Computed values

- alpha-alumina (space group R$\bar{3}$c), hydrogen–magnesium defect pair (H$_\text{i}$–Mg$_\text{Al}$), charge -1, spin 1/2, about C3 symmetry, nucleus: Al with 6 O at 1.86 to 1.98 Å, 3.66 Å from the atom with the most spin, mean of 3 alike: r²SCAN on HSE06 geometries (remark: this charge is never the stable one) ²⁷Al C$_{Q}$ 1.96 MHz, net unpaired spin inside the atomic Voronoi polyhedron 0.002 electrons
- aluminum nitride, vacancy–vacancy defect pair (V$_\text{N}$–V$_\text{Al}$), charge -1, spin 1/2, about Cs symmetry, nucleus: Al with 4 N at 1.87 to 1.93 Å, 5.05 Å from the atom with the most spin, mean of 2 alike: PBEsol on HSE06 geometries ²⁷Al C$_{Q}$ 5.06 MHz, net unpaired spin inside the atomic Voronoi polyhedron 0.004 electrons
- 4H-silicon carbide (space group P6$_{3}$mc), hydrogen–aluminum defect pair (H$_\text{i}$–Al$_\text{Si}$), 4H polytype, charge -1, spin 1/2, on the quasi-cubic site of Si, about Cs symmetry, nucleus: Al with 4 C at 1.97 to 1.99 Å, part of the defect, 2.38 Å from the atom with the most spin: PBEsol on HSE06 geometries (remark: this charge is never the stable one) ²⁷Al C$_{Q}$ -1.27 MHz, net unpaired spin inside the atomic Voronoi polyhedron 0.009 electrons
- silicon, iron–aluminum defect pair (Fe$_\text{i}$–Al$_\text{Si}$), charge +1, spin 2, about Cs symmetry, nucleus: Al with 4 Si at 2.37 to 2.51 Å and 1 Fe at 2.45 Å, part of the defect, 2.45 Å from the atom with the most spin: HSE ²⁷Al C$_{Q}$ -14.9 MHz, electric field gradient asymmetry parameter 0.43, net unpaired spin inside the atomic Voronoi polyhedron 0.080 electrons, s-orbital spin population in the atom's PAW sphere -0.002 electrons, p contribution to the site's PAW-sphere spin magnetisation 0.024 electrons, d-orbital spin population in the atom's PAW sphere 0.002 electrons
- alpha-quartz silica, carbon–aluminum defect pair (C$_\text{Si}$–Al$_\text{Si}$), charge 0, spin 1/2, about C1 symmetry, nucleus: Al with 4 O at 1.70 to 1.84 Å, part of the defect, 3.62 Å from the atom with the most spin: HSE ²⁷Al C$_{Q}$ 13.2 MHz, electric field gradient asymmetry parameter 0.10, net unpaired spin inside the atomic Voronoi polyhedron 0.000 electrons